We ran r2SCAN+D3(BJ) on WReS4 (P-6m2) and found that its unit-cell edge length a is 3.197 Å, its c-axis lattice parameter is 12.17 Å, its theoretical density is 7.683 g/cm3 and its nearest-neighbor distance averaged over all atoms is 2.395 Å.

When SnGe6Pb (#156) is calculated with GGA-PBE, the E_f is 0.13 eV/atom.

We ran GGA-PBEsol on Mo3Re7 (P3m1) (at 7.5 GPa) and found that its average DOS within approximately ±0.2 eV of the Fermi level is 0.967 states/eV per atom.

When ordered Cd3Sb1.5As0.5 (#166) is calculated with LAK, the average DOS within approximately ±0.2 eV of the Fermi level is 0.260 states/eV per atom.

When LaBiAl2O6 (P4/mmm) is calculated with LAK, the E_f is -2.95 eV/atom.

We ran GGA-PBEsol on Ca2ZrRuO6 (#123) (lattice fixed to that of Sr2ZrRuO6) and found that its nearest-neighbor distance averaged over all atoms is 2.148 Å and its average Ca-site bond length (12 nearest neighbors) is 2.845 Å.

We ran GGA-PBE on ZnV2P4O14 (#2) and found that its highest spin moment of any atom is 1.888 μ_B.

We ran GGA-PBEsol on CsLaSi4 (#47) and found that its theoretical density is 3.928 g/cm3, its nearest-neighbor distance averaged over all atoms is 2.703 Å, its unit-cell edge length a is 3.925 Å, its unit-cell parameter b is 4.414 Å, its c-axis lattice parameter is 9.375 Å and its average Cs-site bond length (14 nearest neighbors) is 3.874 Å.

We ran GGA-PBE on W6CoPt (#123) and found that its magnetic moment per atom is 0.04 μB per atom.

When ScCu2AlO4 (#164) is calculated with GGA-PBEsol, the B_0 is 160 GPa.

We ran PBE+U on Li3VO3 (#42) and found that its magnetic moment per atom is 0.07 μB per atom.

We ran AM05 on Cu6SnSi (Pmm2) (+2.4% uniaxial strain along [010]) and found that its average DOS within approximately ±0.2 eV of the Fermi level is 0.240 states/eV per atom, its energy difference ΔE with respect to the unstrained lattice is 1.875 meV/atom and its uniaxial tensile stress (negative in compression) is 1.978 GPa.

When Y3ScAu4 (#229) is calculated with PET-OMat-S (machine-learned potential), the E_f is -0.85 eV/atom.

We ran GGA-PBEsol on Fe6PdNi (#123) (ε_biax = -1.5% in the (001) plane) and found that its unit-cell edge length a is 3.831 Å, its c-axis lattice parameter is 6.393 Å, its theoretical density is 8.852 g/cm3, its nearest-neighbor distance averaged over all atoms is 2.468 Å, its minimum first-shell coordination distance d_min of Pd is 2.551 Å and its maximum first-shell bond length around palladium is 3.197 Å.

We ran PET-OMAD-S (machine-learned potential) on CoNiSi2 (#26) (+3% biaxial (010) strain at constant perpendicular cell length) and found that its energy difference ΔE with respect to the unstrained lattice is 26.72 meV/atom and its half-trace of the in-plane stress tensor (compression negative) is 11.41 GPa.

When CdZnSi2S6 (R3) (+2.25% shear strain between [11-20] and [1-100]) is calculated with RPBE, the calculated E_g (direct) is 1.630 eV.